Computed values

Compound	Symmetry	Method	Formation enthalpy [eV atom⁻¹]
rubidium tantalum fluoride RbTaF₅	C2/c	r2SCAN+rVV10	-3.26
AlBe₂Si₂O₇F	P312	DFT (r2SCAN)	-3.10